At the PBEsol level, Vac_V[0] (site 1 of 2) in HfNb₃V₂N₆ (space group #156) (48-atom cell, from the pure elements) shows a formation energy E_f of 3.34 eV.

According to HSE06, a neutral H interstitial in SrIn4Ga3 (space group P4/mmm) (32-atom cell, from the pure elements) (remark: doubtful: it includes the strain energy of another functional's geometry) has a formation energy E_f of 0.87 eV.

At the HSE06 level, V_Sc[0] in BaSc₂Pt₂ (space group #139) (25-atom cell, from the pure elements) (remark: doubtful: it includes the strain energy of another functional's geometry) shows a formation energy E_f of 1.58 eV.

At the r2SCAN level, V_As[0] (site 1 of 7) in In₄Ga₂AlAs₇ (space group #8) (42-atom cell, from the pure elements) shows a formation energy E_f of 2.73 eV.

At the vdW-DF2 level, V_Si[0] in LiTiIrSi (space group #216) (64-atom cell, from the pure elements) (remark: doubtful: it includes the strain energy of another functional's geometry) shows a formation energy E_f of 3.13 eV.

At the PBEsol level, Al_Cu[0] (next to 3 Ag, 6 Al, 2 Cu and 3 Ni) in NiAgCu₄Al₂ (space group #160) (32-atom cell, from the pure elements) shows a formation energy E_f of -0.63 eV.

According to HSE06, V_N[0] (site 6 of 6) in Sc₂GaAl₃N₆ (space group #156) (48-atom cell, from the pure elements) (remark: doubtful: it includes the strain energy of another functional's geometry) has a formation energy E_f of 4.42 eV.

At the PBEsol level, Cᵢ[0] in Nb₄AuZnC₂ (space group #187) (32-atom cell, from the pure elements) shows a formation energy E_f of 1.07 eV.

According to r2SCAN+D3(BJ)+SOC, Hᵢ[0] in Ti₃InN₂ (space group #194) (48-atom cell, from the pure elements) has a formation energy E_f of 0.44 eV.

At the MACE-MPA-0 (machine-learned potential) level, V_Ga[0] in gallium(III) telluride (space group #8) (35-atom cell, Te-rich) shows a formation energy E_f of 0.67 eV.

At the LDA level, V_Fe[0] in FePSe (space group #14) (48-atom cell, from the pure elements) (remark: doubtful: it includes the strain energy of another functional's geometry) shows a formation energy E_f of 3.47 eV.

At the HSE06 level, Cl_N[0] in RbNiC₂N₂Cl (space group #139) (28-atom cell, from the pure elements) shows a formation energy E_f of 5.74 eV.

According to PET-OMat-S (machine-learned potential), Caᵢ[0] in CaIn₂Bi (space group #123) (32-atom cell, from the pure elements) has a formation energy E_f of 0.71 eV.

According to PBEsol+D3, V_Sb[0] in BaSrAg₂Sb₂ (space group #164) (24-atom cell, from the pure elements) (remark: doubtful: it includes the strain energy of another functional's geometry) has a formation energy E_f of 3.51 eV.

At the HSE06 level, a neutral Co vacancy in Ca2CoCuN2 (space group Pmmm) (24-atom cell, from the pure elements) (remark: doubtful: it includes the strain energy of another functional's geometry) shows a formation energy E_f of 2.05 eV.

At the PET-MAD-S 1.6 (machine-learned potential) level, V_Si[0] (site 5 of 6) in SnSi₃C₂Ge₂ (space group #6) (32-atom cell, from the pure elements) shows a formation energy E_f of 2.54 eV.

At the mBEEF level, V_Au[0] in Zr₄AuN₃ (space group #194) (48-atom cell, from the pure elements) (remark: doubtful: it includes the strain energy of another functional's geometry) shows a formation energy E_f of 1.96 eV.

At the r2SCAN level, V_Hf[0] (site 2 of 2) in Hf₃Rh₂NiGa₂Al (space group #8) (27-atom cell, from the pure elements) shows a formation energy E_f of 3.62 eV.

At the r2SCAN+D3(BJ) level, Si_C[0] (next to 3 Si and 1 Ti) in TiSi₄C₅ (space group #82) (40-atom cell, from the pure elements) shows a formation energy E_f of 3.57 eV.

At the LDA level, a neutral In vacancy (site 2 of 5) in In5Al3As8 (space group Cm) (32-atom cell, from the pure elements) (remark: doubtful: it includes the strain energy of another functional's geometry) shows a formation energy E_f of 3.51 eV.

According to PBEsol, a neutral Ge vacancy in ZrGe2Si3N8 (space group Imm2) (28-atom cell, from the pure elements) (remark: doubtful) has a formation energy E_f of 7.04 eV.

At the r2SCAN level, V_Zn[0] (site 1 of 3) in HgZn₂S₃ (space group #25) (48-atom cell, from the pure elements) shows a formation energy E_f of 4.01 eV.

According to HSE06, V_Ni[0] in MgRh₂NiN (space group #123) (30-atom cell, from the pure elements) (remark: doubtful: it includes the strain energy of another functional's geometry) has a formation energy E_f of 0.63 eV.

At the PET-MAD-S 1.6 (machine-learned potential) level, a neutral S interstitial in Hg3Zn5SSe7 (space group Pm) (32-atom cell, from the pure elements) shows a formation energy E_f of 1.47 eV.